DFT results

HISS gives N_O defect near the interface between amorphous Al₂O₃ and the amorphous In₃GaZn₂O₈ beneath it (6.9 Å into the amorphous In3GaZn2O8 from interface 1) (remark: one site in one model; a metastable level in HSE06; the same calculation in HSE06 missed its lab check) a transition level above valence band of amorphous In3GaZn2O8 (0/-1) of 1.60 eV.